Simulation summary

When a C atom (in C2H7HfO3Zn; bonded to 2 H, C and Zn) of the adsorbed product of the step Hf-O-H* + ZnEt2 → Hf-O-ZnEt* + C2H6 (earlier: HfCl4 binds at O-H and loses Cl as HCl, then H2O replaces the grafted group's Cl with OH, releasing HCl (three times)) on α-cristobalite SiO2(101) with 4.9 single silanols per nm² (coverage 0.61 per nm²) is calculated with PBEsol ΔSCF on r2SCAN+rVV10 geometries (remark: its lab check passed, but had no case like this; the product may have lower forms), the core-level C 1s binding energy (from the vacuum level of the adsorbate-free surface, calibrated to one measured line) is 289.67 eV.
When a C atom (in C2H4; bonded to 2 H and C, and to 3 Mo of the surface) of the adsorbed product of the step Et* → CH2=CH2* + H* (earlier: Et is adsorbed alone) on adsorbate-free Mo(110) (coverage = 0.89/nm2) is calculated with PBEsol ΔSCF on r2SCAN+rVV10 geometries (remark: the product may have lower forms), the core-level C 1s binding energy (from the Fermi level, calibrated to one measured line) is 284.50 eV.
We ran HSE06 ΔSCF on r2SCAN+rVV10 geometries on a C atom (in C3H9Si; bonded to 3 H and Si; one of 3 alike) of reacted SiMe3(NHSiMe3) (split into C3H9Si (on O) and C3H10NSi (on Hf)) on pristine (-111) facet of m-HfO2 (coverage = 0.76/nm2) (remark: its lab check passed, but had no case like this; other products may be lower) and found that its core-level C 1s binding energy (from the vacuum level of the adsorbate-free surface, calibrated to one measured line) is 289.56 eV.
When a C atom (in C12H15Ru; bonded to 2 H and 2 C; one of 2 alike) of reacted (benzene)(1,3-cyclohexadiene)ruthenium (turned into C12H15Ru (with H from the slab, on Si)) on H:Si0.5Ge0.5(100)-(2×1) with both atoms of every dimer singly H-terminated (coverage = 0.82/nm2) is calculated with PBEsol ΔSCF on r2SCAN+rVV10 geometries (remark: its lab check passed, but had no case like this; one random arrangement of the alloy; other products may be lower), the core-level C 1s binding energy (from the vacuum level of the adsorbate-free surface, calibrated to one measured line) is 289.70 eV.
We ran PBEsol ΔSCF on r2SCAN+rVV10 geometries on a C atom (in C4H10Al; bonded to 2 H, C and Al; one of 2 alike) of the adsorbed product of the step N-H* + AlEt3 → N-AlEt2* + C2H6 on NH2- and NH-covered beta-phase Si3N4(0001) (6.0 and 6.0 per nm², respectively) (coverage = 0.67/nm2) (remark: its lab check passed, but had no case like this; the product may have lower forms) and found that its core-level C 1s binding energy (from the vacuum level of the adsorbate-free surface, calibrated to one measured line) is 286.95 eV.
When a C atom (bonded to 2 H and 2 C; one of 2 alike) of intact adsorbed BuNH2 on Cl-terminated Si(100)-(2×1) (one Cl per dimer atom) (coverage = 0.85/nm2) is calculated with PBEsol ΔSCF on r2SCAN+rVV10 geometries, the core-level C 1s binding energy (from the vacuum level of the adsorbate-free surface, calibrated to one measured line) is 290.81 eV.
We ran r2SCAN ΔSCF on r2SCAN+rVV10 geometries on a C atom (bonded to 3 H and Si; one of 2 alike) of gaseous dimethylsilane (SiH2Me2) (free molecule) and found that its core-level C 1s binding energy (from the vacuum level, calibrated to one measured line) is 290.15 eV, its core-level C 1s binding-energy shift (relative to C bonded to 4 H in gaseous CH4) is -0.69 eV, its initial-state part of the C 1s shift (relative to C bonded to 4 H in gaseous CH4) is 0.06 eV and its final-state (screening) part of the C 1s shift (relative to C bonded to 4 H in gaseous CH4) is -0.75 eV.
We ran RPBE ΔSCF on r2SCAN+rVV10 geometries on a C atom (in C4H10Ga; bonded to 2 H, C and Ga; one of 2 alike) of reacted GaEt3 (split into C4H10Ga (on Ru) and C2H5 (on Ru)) on Ru(0001)-p(2×2)-O (θ = 1/4, hcp sites) (coverage = 0.99/nm2) (remark: its lab check passed, but had no case like this; other products may be lower) and found that its core-level C 1s binding energy (from the Fermi level, calibrated to one measured line) is 283.34 eV.
We ran r2SCAN ΔSCF on r2SCAN+rVV10 geometries on a C atom (in CH3In; bonded to 3 H and In) of reacted InMe3 (split into CH3In (on Cu) and 2 × CH3 (on Cu)) on adsorbate-free Cu(111) (coverage = 1.14/nm2) (remark: its lab check passed, but had no case like this; other products may be lower; the hole is probably overscreened in this small cell; a charge-transfer final state, so the main line may lie higher) and found that its core-level C 1s binding energy (from the Fermi level, calibrated to one measured line) is 283.92 eV.
We ran PBEsol ΔSCF on r2SCAN+rVV10 geometries on a C atom (bonded to 2 C and N) of intact adsorbed aniline on clean (0001)-oriented α-Al2O3 surface (coverage = 0.73/nm2) and found that its core-level C 1s binding energy (from the vacuum level of the adsorbate-free surface, calibrated to one measured line) is 291.95 eV.
When a C atom (bonded to H, C and 2 Co, and to Ir of the surface) of intact adsorbed dicobalt hexacarbonyl tert-butylacetylene on (2×2)-O_fcc/Ir(111) at θ_O = 0.25 (coverage = 0.98/nm2) is calculated with PBEsol ΔSCF on r2SCAN+rVV10 geometries (remark: its lab check passed, but had no case like this; at best metastable, as a reacted form is lower), the core-level C 1s binding energy (from the Fermi level, calibrated to one measured line) is 284.54 eV.
When a C atom (in C5H9N2, which has no bond to the surface; bonded to 3 H and N; one of 2 alike) of reacted 1,3-dimethylimidazol-2-ylidene (turned into C5H9N2 (with H from the slab, with no bond to the surface)) on TiN(111) slab capped by a complete O plane in place of the next N plane, with one O–H bond per three capping O atoms (coverage = 1.08/nm2) is calculated with PBEsol ΔSCF on r2SCAN+rVV10 geometries (remark: its lab check passed, but had no case like this; an idealized termination; other products may be lower; the hole is probably overscreened in this small cell; a charge-transfer final state, so the main line may lie higher), the core-level C 1s binding energy (from the Fermi level, calibrated to one measured line) is 287.58 eV.
When a C atom (in C6H6N; bonded to H and 2 C; C-C 1.39 to 1.40 Å) of the adsorbed product of the step OH* + aniline → NHPh* + H2O on bixbyite-phase Y2O3(111) after hydroxylation, with 3.1 OH/nm² in bridging positions (coverage = 0.52/nm2) is calculated with PBEsol ΔSCF on r2SCAN+rVV10 geometries (remark: its lab check passed, but had no case like this; the product may have lower forms), the core-level C 1s binding energy (from the vacuum level of the adsorbate-free surface, calibrated to one measured line) is 288.42 eV.